Task: estimate the HSE06+D3(BJ) result for Ti2Sn3SSe9 in P1.
Answer: mean density of states in a window of roughly ±0.4 eV centred on E_F 0.205 states/eV per atom